When Ge1 N1 Ni2 Sr2 (space group Immm) is calculated with r2SCAN, the field gradient Vzz (N) is 0.25 ×10²¹ V/m², the field gradient's asymmetry (N) is 0.01, the quadrupole coupling size (N) is 0.123 MHz and the highest NQR line (N) is 0.093 MHz.

When Ga1 La2 O1 Y1 (space group P4/mmm) is calculated with r2SCAN, the field gradient Vzz (Ga) is -2.79 ×10²¹ V/m², the field gradient's asymmetry (Ga) is 0.00, the quadrupole coupling size (Ga) is 11.6 MHz, the highest NQR line (Ga) is 5.78 MHz, the field gradient Vzz (O) is 0.46 ×10²¹ V/m² and the field gradient's asymmetry (O) is 0.00.

When Ba1 In3 Mg3 (space group Pmmn) is calculated with r2SCAN, the field gradient Vzz (Ba) is 3.74 ×10²¹ V/m², the field gradient's asymmetry (Ba) is 0.17, the quadrupole coupling size (Ba) is 21.3 MHz and the highest NQR line (Ba) is 10.7 MHz.

We ran r2SCAN on Ir1 Mn4 Ta1 (space group F-43m) and found that its field gradient Vzz (Ta) is -0.94 ×10²¹ V/m², its field gradient's asymmetry (Ta) is 0.00, its quadrupole coupling size (Ta) is 72.0 MHz, its highest NQR line (Ta) is 15.4 MHz, its field gradient Vzz (Mn) is 1.27 ×10²¹ V/m² and its field gradient's asymmetry (Mn) is 0.60.

We ran r2SCAN+U on Mn1 O6 Sr2 W1 (space group P2_1/c) and found that its field gradient Vzz (Sr) is -3.96 ×10²¹ V/m², its field gradient's asymmetry (Sr) is 0.66, its quadrupole coupling size (Sr) is 29.2 MHz, its highest NQR line (Sr) is 4.69 MHz, its field gradient Vzz (Mn) is 0.46 ×10²¹ V/m² and its field gradient's asymmetry (Mn) is 0.28.

When CrRh2Cu (space group P4/mmm) is calculated with r2SCAN, the field gradient Vzz (Cr) is -1.62 ×10²¹ V/m², the field gradient's asymmetry (Cr) is 0.00, the quadrupole coupling size (Cr) is 5.89 MHz, the highest NQR line (Cr) is 2.95 MHz, the field gradient Vzz (Rh) is 3.65 ×10²¹ V/m² and the field gradient's asymmetry (Rh) is 0.00.

When Y2CuSb (space group Amm2) is calculated with r2SCAN, the field gradient Vzz (Cu) is -2.04 ×10²¹ V/m², the field gradient's asymmetry (Cu) is 0.59, the quadrupole coupling size (Cu) is 10.9 MHz, the highest NQR line (Cu) is 5.75 MHz, the field gradient Vzz (Sb) is -7.59 ×10²¹ V/m² and the field gradient's asymmetry (Sb) is 0.34.

We ran r2SCAN on Ag1 La3 Pt8 (space group R3m) and found that its field gradient Vzz (Ag) is -1.52 ×10²¹ V/m² and its field gradient's asymmetry (Ag) is 0.00.

When C2 Ga1 S1 Sc4 (space group P-6m2) is calculated with r2SCAN, the field gradient Vzz (S) is 2.64 ×10²¹ V/m², the field gradient's asymmetry (S) is 0.00, the quadrupole coupling size (S) is 4.42 MHz and the highest NQR line (S) is 2.21 MHz.

When Ga1 Li3 P2 (space group Ibam) is calculated with r2SCAN, the field gradient Vzz (Ga) is 1.49 ×10²¹ V/m², the field gradient's asymmetry (Ga) is 0.13, the quadrupole coupling size (Ga) is 6.18 MHz, the highest NQR line (Ga) is 3.10 MHz, the field gradient Vzz (P) is -5.49 ×10²¹ V/m² and the field gradient's asymmetry (P) is 0.31.

We ran r2SCAN on Hf1 Nb3 Ta1 (space group Cmcm) and found that its field gradient Vzz (Hf) is 3.67 ×10²¹ V/m², its field gradient's asymmetry (Hf) is 0.66, its quadrupole coupling size (Hf) is 299 MHz, its highest NQR line (Hf) is 61.1 MHz, its field gradient Vzz (Ta) is -1.39 ×10²¹ V/m² and its field gradient's asymmetry (Ta) is 0.82.

When KCuPu2Te4 (space group Cmcm) is calculated with r2SCAN+rVV10, the field gradient Vzz (K) is 0.52 ×10²¹ V/m², the field gradient's asymmetry (K) is 0.31, the quadrupole coupling size (K) is 0.754 MHz, the highest NQR line (K) is 0.383 MHz, the field gradient Vzz (Cu) is 1.82 ×10²¹ V/m² and the field gradient's asymmetry (Cu) is 0.92.

We ran r2SCAN on Am1 O4 Sr2 (space group Pbam) and found that its field gradient Vzz (Sr) is -4.96 ×10²¹ V/m², its field gradient's asymmetry (Sr) is 0.54, its quadrupole coupling size (Sr) is 36.6 MHz and its highest NQR line (Sr) is 5.95 MHz.

We ran r2SCAN on Ca2Au7Sn2 (space group C2/m) and found that its field gradient Vzz (Ca) is 3.31 ×10²¹ V/m², its field gradient's asymmetry (Ca) is 0.37, its quadrupole coupling size (Ca) is 3.27 MHz, its highest NQR line (Ca) is 0.690 MHz, its field gradient Vzz (Sn) is 22.2 ×10²¹ V/m² and its field gradient's asymmetry (Sn) is 0.11.

When C12H8Ag2N8O6 (space group C2/c) is calculated with r2SCAN+rVV10, the field gradient Vzz (Ag) is 12.4 ×10²¹ V/m² and the field gradient's asymmetry (Ag) is 0.95.

When Au1 Ni1 Zr1 (space group I4mm) is calculated with r2SCAN, the field gradient Vzz (Zr) is 0.63 ×10²¹ V/m², the field gradient's asymmetry (Zr) is 0.00, the quadrupole coupling size (Zr) is 2.67 MHz, the highest NQR line (Zr) is 0.802 MHz, the field gradient Vzz (Ni) is -3.13 ×10²¹ V/m² and the field gradient's asymmetry (Ni) is 0.00.

We ran r2SCAN on La2 Rh4 Sb1 Sn3 (space group P-4m2) and found that its field gradient Vzz (La) is 3.20 ×10²¹ V/m², its field gradient's asymmetry (La) is 0.70, its quadrupole coupling size (La) is 15.9 MHz, its highest NQR line (La) is 3.23 MHz, its field gradient Vzz (Sb) is -13.2 ×10²¹ V/m² and its field gradient's asymmetry (Sb) is 0.00.

We ran r2SCAN on Ge1 Sb2 Ti6 (space group P-62m) and found that its field gradient Vzz (Ge) is -6.40 ×10²¹ V/m², its field gradient's asymmetry (Ge) is 0.00, its quadrupole coupling size (Ge) is 30.3 MHz, its highest NQR line (Ge) is 5.05 MHz, its field gradient Vzz (Sb) is 4.70 ×10²¹ V/m² and its field gradient's asymmetry (Sb) is 0.00.

When Am1 Au3 Pd2 (space group P6/mmm) is calculated with r2SCAN, the field gradient Vzz (Pd) is -7.36 ×10²¹ V/m², the field gradient's asymmetry (Pd) is 0.00, the quadrupole coupling size (Pd) is 117 MHz and the highest NQR line (Pd) is 35.2 MHz.

When Mn5 Nb4 Sc1 (space group P4/mmm) is calculated with r2SCAN, the field gradient Vzz (Sc) is -1.37 ×10²¹ V/m², the field gradient's asymmetry (Sc) is 0.00, the quadrupole coupling size (Sc) is 7.30 MHz and the highest NQR line (Sc) is 1.56 MHz.

We ran r2SCAN on Ga1 Ge1 Sn1 Y2 (space group Pmmn) and found that its field gradient Vzz (Sn) is -20.1 ×10²¹ V/m², its field gradient's asymmetry (Sn) is 0.74, its field gradient Vzz (Ge) is -10.5 ×10²¹ V/m², its field gradient's asymmetry (Ge) is 0.75, its quadrupole coupling size (Ge) is 50.0 MHz and its highest NQR line (Ge) is 7.94 MHz.

We ran r2SCAN+U on F1 Mn2 O3 (space group Imma) and found that its field gradient Vzz (F) is 11.7 ×10²¹ V/m² and its field gradient's asymmetry (F) is 0.65.

We ran r2SCAN on LaRuGeN (space group P4/nmm) and found that its field gradient Vzz (N) is 1.39 ×10²¹ V/m², its field gradient's asymmetry (N) is 0.00, its quadrupole coupling size (N) is 0.688 MHz and its highest NQR line (N) is 0.516 MHz.

When F4 Fr1 K1 (space group C2/c) is calculated with r2SCAN, the field gradient Vzz (Fr) is -18.7 ×10²¹ V/m², the field gradient's asymmetry (Fr) is 0.56, the field gradient Vzz (K) is 2.03 ×10²¹ V/m², the field gradient's asymmetry (K) is 0.96, the quadrupole coupling size (K) is 2.96 MHz and the highest NQR line (K) is 1.69 MHz.